Formula, Symmetry, Theory, Remark, Result, measured
ZnHOF, Pmn2_1, r²SCAN, -, lowest zone-centre optic mode frequency (negative when imaginary) 100.4 cm^-1; one-third of the trace of the high-frequency dielectric tensor 2.824; directionally averaged long-wavelength refractive index 1.681, -
Al2ScSi, I-4m2, HSE, -, theoretical bandgap 0.00 eV, -
Mn4Zn3GaPb4, Amm2, DFT-LDA, not the ground state; doubtful: it includes the strain energy of another functional's geometry, heat of formation 0.25 eV atom⁻¹, -
Al3RhPd2, P-3m1, PET-OMAD-S (machine-learned potential), -, polycrystalline shear wave velocity 2.101 km s⁻¹; elastic-constant Debye temperature T_D 295.7 K, -
ZnTl2MgF6, Fm-3m, AM05+U, -, electron band mass 0.44 m_e, -
Pb4ZnS3Se2, I4mm, HSE, -, atomic volume 26.5 Å^3/atom, -
VB (vanadium monoboride), I4_1/amd, MACE-MPA-0 (machine-learned potential), -, heat of formation -0.82 eV atom⁻¹, VB (Cmcm): formation enthalpy = -138.49 kJ/mol (298 K)
Zn3PCl3, Pm, PET-OMat-S (machine-learned potential), -, lowest zone-centre optic mode frequency (negative when imaginary) 52.16 cm^-1, -